Zr5Sb4 in P63/mcm, #193, phosphorus incorporated on the antimony sublattice (P_Sb) (8-fold site), substituted fraction x = 1/16 by MACE-MPA-0 (machine-learned potential) → energy of substitution -1.9 eV
Ba3Mg2Al7 in R-3m, #166, silicon incorporated on the aluminum sublattice (Si_Al) (6-fold site), substituted fraction x = 1/28 by r²SCAN+SOC (remark: doubtful) → energy of substitution 0.1 eV
famatinite-type Cu3AsSe4, beryllium incorporated on the copper sublattice (Be_Cu) (site 1 of 2), substituted fraction x = 1/12 by GGA-PBEsol → energy of substitution -0.7 eV
Ga5AlSn in P4/mmm, #123, lead incorporated on the tin sublattice (Pb_Sn), substituted fraction x = 1/4 by r²SCAN-L (remark: doubtful: it includes the strain energy of another functional's geometry) → energy of substitution 0.0 eV
Mo3VSeTe7 in P3m1, #156, sulfur incorporated on the tellurium sublattice (S_Te) (site 6 of 7), substituted fraction x = 1/21 by BEEF-vdW → energy of substitution -1.0 eV
RuIr3 in P63/mmc, Co substituting for Ir, 1 in 18 by HSE06 hybrid DFT (remark: doubtful: the cells may be in different spin or electronic states, so their differences needn't come from the stated change) → energy of substitution -0.5 eV
Ca2Ir2GaAl in C2/c, #15, gold incorporated on the iridium sublattice (Au_Ir), substituted fraction x = 1/8 by DFT-LDA (remark: doubtful: it includes the strain energy of another functional's geometry) → energy of substitution -0.2 eV
B2 VRu, lanthanum incorporated on the vanadium sublattice (La_V), substituted fraction x = 1/16 by GGA-PBEsol → energy of substitution 2.5 eV
In5AlP2As4 in P3m1, Te substituting for P (next to 3 Al and 1 In), 1 in 8 by r2SCAN meta-GGA (remark: doubtful) → energy of substitution 0.5 eV
Fe4IrCoGe2 in P-4m2, Si substituting for Ge, 1 in 8 by r2SCAN meta-GGA → energy of substitution -0.9 eV
K2SrBe2F8 in R-3m, #166, boron incorporated on the beryllium sublattice (B_Be), substituted fraction x = 1/8 by r²SCAN+rVV10 → energy of substitution 5.8 eV
Ta3W2 in I4/mmm, Nb substituting for W, 1 in 10 by r²SCAN+SOC (remark: doubtful: it includes the strain energy of another functional's geometry) → energy of substitution 0.3 eV